| Compound | Space group | System | Theory | Remark | Result |
|---|---|---|---|---|---|
| α-cristobalite SiO<sub>2</sub>(101) slab bearing 4.9 single silanols (≡Si-OH) per square nanometer of surface | - | band of the O-H stretch of OH bonded to Si (one mode per cell) at the reacting site before the step B-O-H* + Hf(NMe2)4 → B-O-Hf(NMe2)3* + HNMe2 (earlier: BCl3 binds at O-H and loses Cl as HCl, then H2O replaces the grafted group's Cl with OH, releasing HCl (twice)), 1.6 nm² supercell | rev-vdW-DF2 | such values missed their lab check in r2SCAN+rVV10 | ω<sub>harm</sub> 3629 cm^-1 |
| GaN | - | complex formed by a S-on-N substitution and a Fe-on-Ga substitution, charge 0, Cs symmetry, local vibrational mode: the highest of 3, mainly a stretch of Ga-S, in a phonon gap | PBEsol at r²SCAN's lattice | its lab check passed, but had no case like this | harmonic vibrational wavenumber 406 cm^-1 |
| o-HfO<sub>2</sub> | Pca2<sub>1</sub> | complex formed by H at an interstitial site and a F-on-O substitution, charge -2, at a 3-fold site of O, C1 symmetry, local vibrational mode: the highest of 3 | RPBE at r²SCAN's lattice | - | ω<sub>harm</sub> (96-site cell, 1 k-point) 1736 cm^-1 |
| clean (110) surface of molybdenum | - | band of the symmetric Mo-N stretch of NH bonded to three Mo (one mode per cell) at the reacting site after the step NH2* → NH* + H* (earlier: NH2 is adsorbed alone), 1.1 nm² supercell | r²SCAN+rVV10 | such values missed their lab check in r2SCAN+rVV10; the product may have lower forms | ω<sub>harm</sub> 565 cm^-1; harmonic frequency ω of the deuterated analog (D for H) 554 cm^-1 |
| amorphous InGaZnO<sub>4</sub> with 6.9 OH/nm² | - | band of the O-C stretch of CH2 bonded to C and O (mixed with the C-C stretch of CH3 bonded to C; 2 modes per cell) at the reacting site after the step O-H* + Si(OEt)4 → O-Si(OEt)3* + EtOH, 1.2 nm² supercell | r²SCAN+rVV10 | such values missed their lab check in r2SCAN+rVV10; one small patch, and a learned potential made the glass; the product may have lower forms | intensity-weighted centroid of the harmonic frequencies 1066 cm^-1 |
| otherwise H-covered Si(110) | - | band of the Si-H stretch of SiH bonded to Ge and two Si (one mode per cell) beside the reacting site before the step SiH2Cl2(g) → SiH2Cl* + Cl* (at two bonded surface atoms (bare Ge and bare Ge)), 1.3 nm² cell | DFT (PBEsol) | - | ω<sub>harm</sub> 2061 cm^-1 |
| cubic Y<sub>2</sub>O<sub>3</sub> | - | complex formed by the Y vacancy and a N-on-O substitution, charge -3, C1 symmetry, further mode above the host's phonon bands: the 2nd highest of 2, largest on an O with 3 Y as neighbours | DFT (r2SCAN) | - | harmonic vibrational wavenumber 648 cm^-1 |
| CdTe | - | complex formed by a P-on-Te substitution and an In-on-Cd substitution, charge 0, C3v symmetry, local vibrational mode: the 2nd highest of 2, 2-fold degenerate | PBEsol at r²SCAN's lattice | - | ω<sub>harm</sub> (64-site cell, 1 k-point) 281 cm^-1 |
| bare Ir(111) | - | band of the C-H stretch of CH bonded to two C and Ru (the higher in wavenumber of 2 such; 6 modes per cell) at the reacting site after the step Ru(EtCp)2 → C14H17Ru* + H* (Ru(EtCp)2 dissociates at a C-H bond of an ethyl's CH3), 1.0 nm² cell | DFT (PBEsol) | such values missed their lab check in r2SCAN+rVV10; the product may have lower forms | intensity-weighted centroid of the harmonic frequencies 3149 cm^-1 |
| β-Si3N4(0001) with 6.0 NH2 and 6.0 NH per nm² | - | band of the bend of NH bonded to two Si (the 4th highest in wavenumber of 4 such; one mode per cell) at the reacting site after the step N-H* + SiCl4 → N-SiCl3* + HCl, 1.5 nm² cell | r²SCAN+rVV10 | such values missed their lab check in r2SCAN+rVV10; the product may have lower forms | ω<sub>harm</sub> 942 cm^-1; harmonic frequency ω of the deuterated analog (D for H) 678 cm^-1 |
| β-Ga<sub>2</sub>O<sub>3</sub> | - | complex formed by a Zn-on-Ga substitution and a Si-on-Ga substitution, charge +1, at a 4-fold site of Ga, C1 symmetry, local vibrational mode: the 3rd highest of 4, mainly a stretch of O-Si | RPBE at r²SCAN's lattice | its lab check passed, but had no case like this | harmonic vibrational wavenumber 842 cm^-1 |